First-principles data

Compound & Symmetry & System & Theory & Result & observed \\
\hline
MnFeRu4SnSb & P4/mmm & - & r²SCAN & largest atomic moment 3.67 μB; magnetisation 0.80 T; size of the spin polarisation at Fermi level 85 %; lead of parallel spins over the best other order 49 meV per magnetic atom & - \\
MgCdZnO3 & P21/m & - & r²SCAN & density 5.52 g/cm³; energy above competing phases 91 meV/atom; cohesive energy 3.99 eV/atom & - \\
Sn$_3$CaTe$_4$ & Pm-3m & - & r2SCAN+rVV10 & formation energy -0.69 eV per atom & - \\
Co2Al2S5 & Pm & - & r2SCAN+rVV10 & volume 18.9 Å³ per atom & - \\
Al$_5$Ga$_3$Fe$_2$ & P2$_1$ & - & r²SCAN & formation energy -0.14 eV per atom & - \\
NaHgAs & Cmcm & - & r2SCAN+rVV10 & magnetic moment 0.00 μB per atom & - \\
BiGa$_2$SrAs & C2/m & - & r2SCAN+rVV10 & magnetic moment 0.00 μB per atom & - \\
LiReO$_4$ (lithium perrhenate) & C2/m & - & r²SCAN & formation energy -1.99 eV per atom & LiReO4 (phase not stated): formation enthalpy = -253.4 kcal/mol (298 K) \\
W2RuSi3 & R-3m & - & r²SCAN & formation energy -0.14 eV per atom & - \\
VN (vanadium mononitride) & P6$_3$/mmc & (10-12) surface plane & r²SCAN & surface energy 3.00 J/m² & - \\
Co3Si & P63/mmc & - & r²SCAN & largest atomic moment 1.43 μB; magnetisation 1.09 T; size of the spin polarisation at Fermi level 28 %; lead of parallel spins over the best other order 15 meV per magnetic atom & - \\
VSr$_3$Sb$_3$ & Pnma & - & r²SCAN & magnetic moment 0.29 μB per atom & - \\